Crystal	Symmetry	System	Method	Result
Heusler Ru2TaAl	-	temperature: 300, bands: hse06, doping: 20	r²SCAN's bands fitted to HSE06's (with spin-orbit coupling)	E_g used (HSE06+SOC, < 0 for band overlap) 0.40 eV
Sr3Ta4O13	P21	-	r²SCAN+rVV10	atomic volume 14 Å³/atom
CsLaMgTe3	Cmcm	-	r2SCAN meta-GGA	theoretical density 4.55 g/cm3; energy relative to competing phases -5 meV atom⁻¹; cohesive energy 3.73 eV atom⁻¹
BaPd2Zn2	I4/mmm	-	r2SCAN meta-GGA	incompressibility 69 GPa
boron monoarsenide (BAs)	P63mc	(10-10) face	r2SCAN meta-GGA	E_surf 1.6 J m⁻²
CuInSiS4	I-4	-	r2SCAN meta-GGA	calculated E_gap 1.8 eV
CsDyMgSe3	Cmcm	-	the study of doping limits (r²SCAN+rVV10, against HSE06's band edges)	VBM-referenced Fermi energy at the hole-doping limit 0.12 eV; n-type Fermi-level pinning position below the conduction band edge 0.19 eV
CsWS3	C2/m	neutral W vacancy	r²SCAN+rVV10	change in net magnetic moment per vacancy 0.00 μ_B
Ba4Sr4Zn4TaW3O24	P-43m	(110) surface	r2SCAN meta-GGA	E_surf 1.0 J m⁻²
Sc2Zr5GeS14	P-1	-	r2SCAN meta-GGA	area fraction of the dominant facet family in the Wulff shape 80 %; equilibrium crystal shape (ECS) flatness 7.68; elongation of the equilibrium crystal habit 1.06; formation energy ΔE_f for a 5 nm crystallite -1.662 eV atom⁻¹
GeSiO4	I41md	-	HSE06 hybrid DFT	ΔH_f -2.2 eV atom⁻¹
PbGaF7	P21/c	-	r²SCAN+rVV10	energy of the next band above the CBM at the same k-point, relative to the CBM 1.00 eV; minimum VB1–VB2 splitting over states near the VBM 0.00 eV; smallest principal effective mass of holes 12.80 m0; maximum eigenvalue of the hole effective-mass tensor 49.31 m0; absolute VBM offset between spin channels 0.00 eV; energy separation to the next band at the valence band maximum 0.01 eV
HfSnO3	P21/c	-	r2SCAN meta-GGA	incompressibility 65 GPa
Ta2WMo2O14	P-1	-	G0W0@r²SCAN	calculated G₀W₀ gap 3.64 eV
TlBi4In6GaS18	Pm	-	HSE06+D3	calculated E_gap 2.3 eV
half-Heusler LiMgSb	F-43m	-	HSE06 hybrid DFT	calculated minimum direct energy gap 2.51 eV; calculated E_g^SOC 1.44 eV
Ti3BN	P21/m	-	r2SCAN meta-GGA	theoretical density 4.79 g/cm3; energy relative to competing phases 16 meV atom⁻¹; cohesive energy 6.21 eV atom⁻¹; density of states at the Fermi level 0.58 per eV per atom
SrMgCdP2	Cm	-	DFT (PBEsol)	incompressibility 59 GPa
Ti3Pd5In	P4/mmm	-	r2SCAN meta-GGA	incompressibility 155 GPa
MgNiZrTi3O10	P2/m	-	HSE06 hybrid DFT	ΔH_f -3.0 eV atom⁻¹
AlZr12Sn2RuO32	Fmm2	-	r2SCAN meta-GGA	atomic volume 11 Å³/atom
antiperovskite Co3SnC	-	-	r2SCAN meta-GGA	theoretical density 9.13 g/cm3; energy relative to competing phases 148 meV atom⁻¹; cohesive energy 4.86 eV atom⁻¹; density of states at the Fermi level 0.33 per eV per atom
FePt3Ga4	R3	-	r2SCAN meta-GGA	calculated E_gap 0.0 eV
YIrZn	Cmcm	(021) surface	r2SCAN meta-GGA	E_surf 1.4 J m⁻²